Simulation summary

crystal; symmetry; system; experimental value; method; remark; theoretical band gap Eg [eV]
L12 FePd3; Pm-3m; at 10 GPa; FePd3 (Pm-3m) at ambient pressure: band gap 0 eV (a metal, no gap); HSE06; -; 0.0
cubic copper nitride; -; uniaxially strained by +1.5% along [111]; unstrained Cu3N (anti-ReO3, Pm-3m): optical gap 1.92 eV (UV-vis absorption); AM05; doubtful: the gap is so narrow that the bands may be crossed or inverted; 0.0
Ag2GaSnSr; I4mm, No. 107; cell parameters taken from SrAg2GaGe; -; r2SCAN-L; -; 0.0
Cu2O3Si; Cmc2_1, No. 36; -0.8% isotropic strain within the (100) plane; -; optB88-vdW; -; 1.2